First-principles data

Q: What does PBEsol+DMFT give for TaVMo2Mn2Ge2 in P-4m2 (2 + 2 superlattice)?
A: The calculated VBM–CBM gap is 0.00 eV.